DFT results

crystal & space group & system & theory & theoretical smallest valence-to-conduction band gap at the same k-point [eV] \\
\hline
(010) CaV₂O₆ surface & C2/m, no. 12 & 5.5 Å thick film & PBE & 2.778 \\
ZrOS & P2₁3, no. 198 & - & HSE06 & 4.289 \\